With HSE, we obtain for the vacancy–vacancy complex (V_N–V_Al) in wurtzite AlN (spin magnetic moments of 1 and 0 μB in charge states +1 and 0, respectively, metastable in charge state 0) (remark: the carrier changes its orbital on the way; from an extrapolated curve; such barriers missed their lab check, and real ones can be far lower) a classical capture barrier from the configuration-coordinate curves (hole capture at charge 0) of 0.41 eV.
With HISS, we obtain for a substitutional titanium impurity at the yttrium site (Ti_Y) in cubic Y2O3 (at the Y site with 6 O neighbors (average distance 2.28 Å), spin moment 1 μB in the 0 charge state and 2 μB in the -1 charge state) (remark: a lower electronic state was found; such barriers missed their lab check, and real ones can be far lower) a classical capture barrier from the configuration-coordinate curves (electron capture at charge 0) of 0.09 eV and a Marcus capture barrier (electron capture at charge 0) of 0.09 eV.
Calculations on the oxygen–oxygen complex (O_i–O_i) in monoclinic ZnGaInO4 (space group P2/m) (ordered cations, spin moment of 1 μB in the -1 charge state and 0 μB in the -2 charge state) with HSE (remark: one charge is never the lowest (negative U); the pair isn't bound at some charges; from an extrapolated curve; such barriers missed their lab check, and real ones can be far lower) yield a classical capture barrier from the configuration-coordinate curves (hole capture at charge -2) of 0.29 eV.
With DD-r2SCAN, we obtain for a substitutional nickel impurity at the zinc site (Ni_Zn) in zinc-blende ZnS (total magnetization (μB): 2 for q = 0, 1 for q = -1) (remark: such barriers missed their lab check, and real ones can be far lower) a classical capture barrier from the configuration-coordinate curves (electron capture at charge 0) of 0.85 eV and a Marcus capture barrier (electron capture at charge 0) of 0.76 eV.
Calculations on the vacancy–gallium complex (V_O–Ga_Hf) in ordered Hf0.5Zr0.5O2 (space group Pc) (on the O sublattice with 2 Hf and 1 Zr neighbours, average bond length 2.11 Å, total magnetization 1 μB for q = 0 and 0 μB for q = -1) with r²SCAN (remark: one charge is never the lowest (negative U); one vibration describes it poorly; such barriers missed their lab check, and real ones can be far lower) yield a classical capture barrier from the configuration-coordinate curves (electron capture at charge 0) of 0.07 eV and a Marcus capture barrier (electron capture at charge 0) of 0.02 eV.
Calculations on the fluorine–chlorine complex (F_i–Cl_C) in 4H-SiC (space group P6_3mc) (hexagonal C site, spin moment 0 μB in charge state 0 and 1 μB in charge state -1, metastable in charge state 0) with HSE (remark: a lower electronic state was found; such barriers missed their lab check, and real ones can be far lower) yield a classical capture barrier from the configuration-coordinate curves (electron capture at charge 0) of 0.05 eV and a Marcus capture barrier (electron capture at charge 0) of 0.04 eV.
With HSE, we obtain for a substitutional arsenic impurity at the oxygen site (As_O) in wurtzite ZnO (space group P6_3mc) (total magnetization (μB): 1 for q = 0, 0 for q = -1) (remark: from an extrapolated curve; such barriers missed their lab check, and real ones can be far lower) a classical capture barrier from the configuration-coordinate curves (hole capture at charge -1) of 0.77 eV.
Calculations on the tungsten–silicon complex (W_Hf–Si_Hf) in baddeleyite-type HfO2 (total magnetization (μB): 0 for q = +2, 1 for q = +1) with DD-r2SCAN (remark: the host also self-traps holes; such barriers missed their lab check, and real ones can be far lower) yield a classical capture barrier from the configuration-coordinate curves (hole capture at charge +1) of 1.92 eV and a Marcus capture barrier (hole capture at charge +1) of 1.69 eV.
Calculations on F on O's site next to a vacancy of Ga in β-Ga2O3 (space group C2/m) (on the Ga site with 4 O neighbours at a mean 1.84 Å and the O site with 3 Ga neighbours at a mean 1.91 Å, net spin 3 μB at charge +1 and 2 μB at charge 0, in a metastable form at charge 0) with HISS (remark: the spin is unsure; from an extrapolated curve; such barriers missed their lab check, and real ones can be far lower) yield a classical capture barrier from the configuration-coordinate curves (electron capture at charge +1) of 0.78 eV.
Calculations on the vacancy–silicon complex (V_As–Si_As) in zinc-blende GaAs (space group F-43m) (spin magnetic moments of 1 and 0 μB in charge states -1 and -2, respectively, metastable in charge state -1) with HISS (remark: one charge is never the lowest (negative U); the pair isn't bound at some charges; one vibration describes it poorly; such barriers missed their lab check, and real ones can be far lower) yield a classical capture barrier from the configuration-coordinate curves (electron capture at charge -1) of 0.02 eV, a Marcus capture barrier (electron capture at charge -1) of 0.02 eV and a Marcus capture barrier (hole capture at charge -2) of 0.16 eV.
Calculations on a substitutional sodium impurity at the indium site (Na_In) in zinc-blende InP (space group F-43m) (total magnetization (μB): 1 for q = -1, 0 for q = -2) with DD-r2SCAN (remark: from an extrapolated curve; such barriers missed their lab check, and real ones can be far lower) yield a classical capture barrier from the configuration-coordinate curves (electron capture at charge -1) of 0.33 eV, a Marcus capture barrier (electron capture at charge -1) of 0.38 eV, a classical capture barrier from the configuration-coordinate curves (hole capture at charge -2) of 0.13 eV and a Marcus capture barrier (hole capture at charge -2) of 0.08 eV.
Calculations on a substitutional yttrium impurity at the titanium site (Y_Ti) in anatase TiO2 (space group I4_1/amd) (total magnetization (μB): 2 for q = +1, 1 for q = 0) with HISS (remark: the same atoms are lower as another defect; the host also self-traps holes; such barriers missed their lab check, and real ones can be far lower) yield a classical capture barrier from the configuration-coordinate curves (hole capture at charge 0) of 0.01 eV and a Marcus capture barrier (hole capture at charge 0) of 0.01 eV.
With r²SCAN, we obtain for the nitrogen–hydrogen complex (N_i–H_i) in alpha-GaN (total magnetization (μB): 0 for q = +2, 1 for q = +1) (remark: a lower electronic state was found; the pair isn't bound at some charges; one charge would lose its carrier to a band; from an extrapolated curve; such barriers missed their lab check, and real ones can be far lower) a classical capture barrier from the configuration-coordinate curves (electron capture at charge +2) of 0.87 eV.
Calculations on a substitutional arsenic impurity at the oxygen site (As_O) in monoclinic ZrO2 (O site with Zr coordination number 4 and average bond distance 2.21 Å, supercell moment 0 μB for charge +5, 1 μB for charge +4, metastable atomic arrangement for charge +5) with r²SCAN (remark: it has rearranged away from the named sites; one charge is never the lowest (negative U); an unsure charge correction; the carrier changes its orbital on the way; from an extrapolated curve; such barriers missed their lab check, and real ones can be far lower) yield a classical capture barrier from the configuration-coordinate curves (electron capture at charge +5) of 0.07 eV.
Calculations on a substitutional tellurium impurity at the oxygen site (Te_O) in c-In2O3 (spin magnetic moments of 1 and 0 μB in charge states +3 and +2, respectively, metastable in charge state +3) with HISS (remark: it has rearranged away from the named sites; one charge is never the lowest (negative U); one vibration describes it poorly; such barriers missed their lab check, and real ones can be far lower) yield a classical capture barrier from the configuration-coordinate curves (electron capture at charge +3) of 0.64 eV and a Marcus capture barrier (electron capture at charge +3) of 0.37 eV.
Calculations on a substitutional scandium impurity at the aluminum site (Sc_Al) in α-Al2O3 (space group R-3c) (total magnetization (μB): 0 for q = 0, 1 for q = -1) with HISS (remark: the carrier changes its orbital on the way; from an extrapolated curve; such barriers missed their lab check, and real ones can be far lower) yield a classical capture barrier from the configuration-coordinate curves (electron capture at charge 0) of 0.00 eV.
With r²SCAN, we obtain for the carbon–germanium complex (C_i–Ge_Si) in diamond cubic Si (space group Fd-3m) (total magnetization (μB): 1 for q = +1, 0 for q = 0) (remark: from an extrapolated curve; such barriers missed their lab check, and real ones can be far lower) a classical capture barrier from the configuration-coordinate curves (hole capture at charge 0) of 0.01 eV.
Calculations on a vacancy of Mg in MgO (space group Fm-3m) (net spin 2 μB at charge 0 and 1 μB at charge -1) with HSE (remark: the carrier changes its orbital on the way; from an extrapolated curve; such barriers missed their lab check, and real ones can be far lower) yield a classical capture barrier from the configuration-coordinate curves (hole capture at charge -1) of 0.03 eV and a Marcus capture barrier (hole capture at charge -1) of 0.03 eV.
Calculations on a substitutional osmium impurity at the titanium site (Os_Ti) in tetragonal TiSrO3 (space group I4/mcm) (total magnetization (μB): 2 for q = 0, 1 for q = -1) with DD-r2SCAN (remark: the carrier changes its orbital on the way; depends on the cell's size; may include a distortion of the host itself; such barriers missed their lab check, and real ones can be far lower) yield a classical capture barrier from the configuration-coordinate curves (electron capture at charge 0) of 0.00 eV, a Marcus capture barrier (electron capture at charge 0) of 0.00 eV and a Marcus capture barrier (hole capture at charge -1) of 2.04 eV.